First-principles data

| Compound | Space group | Case | Theory | Remark | Surface energy per unit area [J m⁻²] |
|---|---|---|---|---|---|
| Mg2Zn3SSe4 | Imm2 | (010) surface, 8.1 Å film | HISS | doubtful: it includes the strain energy of another functional's geometry | 0.48 |
| CuI2Br | P21/m | (010) facet, 11.9 Å film | GGA-PBEsol | - | 0.37 |
| Zr2NbAu | P4/mmm | (110) facet, 7.3 Å film | r²SCAN | - | 1.79 |
| AuZn2Ga | P4/mmm | (110) facet, 9.8 Å film | LDA | doubtful: it includes the strain energy of another functional's geometry | 0.69 |
| Hf2PbC | P63/mmc | (11-20) surface, 8.3 Å film | HSE | doubtful: it includes the strain energy of another functional's geometry | 1.99 |
| Ba3Pt7Ga2 | C2/m | (100) facet, 13.8 Å film | MACE-MPA-0 (machine-learned potential) | - | 0.90 |
| CaRh2GaSi | P4/nmm | (100) facet, 6.2 Å film | MACE-MPA-0 (machine-learned potential) | - | 1.20 |
| In2GaAs2Sb | I-4m2 | (100) surface, 8.6 Å film | r2SCAN+rVV10+SOC | doubtful: it includes the strain energy of another functional's geometry | 0.62 |
| Au3Ag3Al2 | P-62m | (10-10) surface, 18.8 Å film | GGA-PBEsol | - | 1.22 |
| YCuS2 | Pnma | (100) facet, 19.9 Å film | SOGGA | doubtful: it includes the strain energy of another functional's geometry | 0.57 |
| HfNbCoSi2 | C2/m | (010) facet, 7.6 Å film | GGA-PBEsol | - | 2.71 |
| MgIrAgIn | F-43m | (110) facet, 4.6 Å film | HSE | doubtful: it includes the strain energy of another functional's geometry | 1.00 |